DFT results

crystal & space group & theory & result \\
\hline
V3Co5 & Cmmm & r2SCAN & average partial charge on vanadium by Bader partitioning 0.95 e; average partial charge on cobalt by Bader partitioning -0.57 e \\
trigonal La$_{6}$Cu$_{6}$O$_{17}$ & P312, no. 149 & r2SCAN & average partial charge on lanthanum by Bader partitioning 2.14 e; average partial charge on copper by Bader partitioning 1.19 e; average partial charge on oxygen by Bader partitioning -1.18 e \\
hexagonal Pd$_{3}$B & P6$_{3}$22, no. 182 & r2SCAN & average partial charge on palladium by Bader partitioning -0.10 e; average partial charge on boron by Bader partitioning 0.29 e \\
hexagonal Y$_{2}$In & P6$_{3}$/mmc, no. 194 & r2SCAN & average partial charge on yttrium by Bader partitioning 1.20 e; average partial charge on indium by Bader partitioning -2.40 e \\